compound  space group  case  functional  remark  magnetic moment [μB per atom]
W3VS5Se3  P3m1  -  DFT-r2SCAN  -  0.08
La2FeAlO6  P4/mmm  at 4 GPa  DFT-PBEsol  doubtful  0.24
CoCu  P6_3/mmc  -0.8% uniaxial strain parallel to [1-100]  DFT-PBE  -  0.77
Fe6PtAg  P4/mmm  -  optB88-vdW  -  1.96
TiTa2CN2  P-6m2  in the unit cell of TiW2CN2  DFT-PBEsol  doubtful  0.07
InVSe4  P21/c  -  DFT-PBEsol  -  0.24
Cs2FeGaS4  C2  -1.5% biaxial strain in the (001) plane  DFT (LDA)  -  0.00
Fe6Co5Ni  Pmmm  -  DFT-PBE  -  2.18
MnRuCo2Pt2Ni2  P4/mmm  -3.6% biaxial (001) strain at constant perpendicular cell length  DFT-r2SCAN  -  1.25
Bi2RuFeO6  R3  under uniaxial strain of +1.6% in the [0001] direction, other dimensions fixed  DFT-r2SCAN  -  0.60
wolframite NiWO4  -  -  B3LYP  not the ground state  0.33
Fe2Co3Pt3  P-4m2  -  rSCAN  -  1.61
SmZnSi  P4/nmm  -  DFT-PBE  -  2.00
CsMnI3  P63/mmc  -3.6% biaxial strain in the (0001) plane  PBE+U  -  0.00
La2NiSnO6  Fm-3m  at 10 GPa  DFT-HSE06  -  0.20
Sr2NiCoO6  P4/mmm  ε_biax = -3.6% in the (100) plane  DFT-PBEsol  -  0.34